{"compound": "polar orthorhombic Hf0.5Zr0.5O2(001) thin film (space group Pca2_1) with silicon-terminated CoSi2(001) top and bottom electrodes shorted together", "system": "single-domain ordered alloy with 12 cation layers, abrupt contacts to fluorite-type CoSi2 strained to the film's lattice, zero of polarization at cubic fluorite", "method": "RPBE on r²SCAN+rVV10 geometries", "remark": "the same calculation in r2SCAN+rVV10 missed its lab check; the electrode is strained by up to 5.1%; includes any change in the interface's bonding", "electron barrier with polarization pointing away from the electrode minus that with it pointing toward the electrode [eV]": 0.02}
{"compound": "splitting of Si(CH3)2F–OSiH3 (a cluster mimicking low-k organosilica) at the Si–O bond by F⁻ in water", "system": "associative pathway, 3 additional explicit waters, etchant concentration 1 mol/L", "method": "LC-ωPBE-D3(BJ)/SMD//B3LYP-D4", "remark": "this method missed its lab check", "ΔG of the reactant complex vs. separated reactants (25 °C) [kJ mol⁻¹]": 43.0, "Gibbs energy of activation Δ‡G for TS1 measured from the isolated reactants (formation of the Si-F bond, 25 °C) [kJ mol⁻¹]": 58.7, "Gibbs free energy of the intermediate (adduct) relative to the separated reactants at 25 °C [kJ mol⁻¹]": 46.3, "free energy of the second transition state (Si–O bond breaking) relative to the isolated reactants at 25 °C [kJ mol⁻¹]": 82.9, "free energy of the product complex with respect to the isolated reactants at 25 °C [kJ mol⁻¹]": 58.2}
{"compound": "clean 2×1-reconstructed Si(001) surface", "system": "band of the umbrella of SiH3 bonded to Si (one mode per cell) at the reacting site after the step SiH4(g) → SiH3* + H* (at the two atoms of one dimer (bare Si and bare Si)), computational cell 2.4 nm² in area", "method": "PBEsol", "remark": "not checked against measurements; the product may have lower forms", "integrated IR absorption intensity per cell, polarised along the surface normal [km/mol]": 110}
{"compound": "am-Ga2O3", "system": "O atom (bonded to 3 Ga at 1.86 to 1.98 Å), no defects, quench #4", "method": "r²SCAN", "remark": "such values missed their lab check; a learned potential made the glass", "¹⁷O quadrupole coupling constant (C_Q) [MHz]": 3.94, "EFG tensor asymmetry": 0.80}